{"formula": "the gas-phase dissociation AlMe2(SMe)⁻ → AlMe(SMe) + CH3⁻", "xc": "ωB97M-V//ωB97X-D3(BJ)", "remark": "not checked against measurements", "D(0 K) [eV]": 3.57}
{"formula": "the gas-phase dissociation GeF2Br2⁺ → GeF2Br + Br⁺", "xc": "ωB97M-V//ωB97X-D3(BJ)", "remark": "not checked against measurements", "D(0 K) [eV]": 3.74}
{"formula": "gas-phase dissociation Ir(acac)(chd)⁻ → Ir(acac)⁻ + chd", "case": "acac: acetylacetonato, chd: 1,3-cyclohexadiene", "xc": "ωB97M-V//ωB97X-D3(BJ)", "remark": "not checked against measurements; a ground state's spin is unsure", "D(0 K) [eV]": 3.58}
{"formula": "gas-phase dissociation MoCl4(OMe)⁺ → MoCl4 + OCH3⁺ (rearranged)", "xc": "ωB97M-V//ωB97X-D3(BJ)", "remark": "not checked against measurements; far from the other functionals", "D(0 K) [eV]": 0.45}
{"formula": "the gas-phase dissociation SnF3Cl⁻ → SnF2Cl + F⁻", "xc": "ωB97M-V//ωB97X-D3(BJ)", "remark": "not checked against measurements", "D(0 K) [eV]": 3.74}
{"formula": "the gas-phase dissociation PtHMe3⁻ → PtHMe2 + CH3⁻", "xc": "ωB97M-V//ωB97X-D3(BJ)", "remark": "not checked against measurements", "D(0 K) [eV]": 3.35}
{"formula": "dissociation of rearranged CHBr3⁺ into CBr3⁺ and H in the gas phase", "xc": "ωB97M-V//ωB97X-D3(BJ)", "remark": "not checked against measurements", "D(0 K) [eV]": 1.66}
{"formula": "the gas-phase dissociation Ru(Me-amd)(CO)2⁻ → Ru(CO)2⁻ + Me-amd", "case": "Me-amd: N,N'-dimethylacetamidinato", "xc": "ωB97M-V//ωB97X-D3(BJ)", "remark": "not checked against measurements", "D(0 K) [eV]": 4.34}